DFT results

## AsP₃, sheet
HSE12s results
calculated widest DOS gap near the Fermi level EF: 2.590 eV
calculated HOMO-LUMO energy gap ΔEHL: 2.590 eV

## Ba₂SiSnZn₂ (P-6m2)
PET-OMAD-S (machine-learned potential) results
formation energy: -0.43 eV per atom

## n = 2 Ruddlesden–Popper O₇Sr₃Ti₂
HSE06 results
calculated widest DOS gap near the Fermi level EF: 3.414 eV
calculated HOMO-LUMO energy gap ΔEHL: 3.414 eV
measured: band gap 3.2 eV (layered perovskite)

## Pt4PdS8 (R-3m), neutral S vacancy (3-fold site), 26-atom cell
r2SCAN results
D(E) averaged from about 0.4 eV below to about 0.4 eV above EF: 0.341 states/eV per atom